First-principles data

Formula	Symmetry	Case	Method	Largest principal value of the r2SCAN BTE lattice thermal conductivity tensor at room temperature [W/mK]	Directionally averaged lattice thermal conductivity κl at room temperature for a monoisotopic composition (Peierls–Boltzmann equation, r2SCAN) [W/mK]	4-phonon to total scattering rate ratio for heat-carrying modes (phonon BTE, r2SCAN, 300 K) [%]	Λ at κ_cum/κL = 0.5 (r2SCAN phonon BTE, 300 K) [nm]	aa component of the lattice thermal conductivity tensor at room temperature (BTE with r2SCAN force constants) [W/mK]	Component of the lattice thermal conductivity tensor along b at room temperature (DFT-r2SCAN, BTE) [W/mK]
Be3SiAs2Se2	P-4m2	temperature: 300, grain: 20	r2SCAN	90.45	120.75	8.6	155.6	90.45	90.45